Computed values

| Crystal | System | Functional | Remark | log10 diffusion coefficient (cm²/s) of the defect with charge +1 at T = 100 °C | log10 diffusion coefficient (cm²/s) of the defect with charge +1 at T = 200 °C | log10 diffusion coefficient (cm²/s) of the defect with charge +1 at T = 300 °C | log10 diffusion coefficient (cm²/s) of the defect with charge +1 at T = 400 °C |
|---|---|---|---|---|---|---|---|
| H interstitial in 1:1:1 (In:Ga:Mg) amorphous In-Ga-Mg oxide | 154-atom sample no. 3 | HSE06 (relaxed in HSE06) + transition-state theory with r2SCAN prefactors | a learned potential made the glass; the activation energy is too high, to judge by measurements on In-Ga-Zn oxides | -21.1 | -16.8 | -14.1 | -12.1 |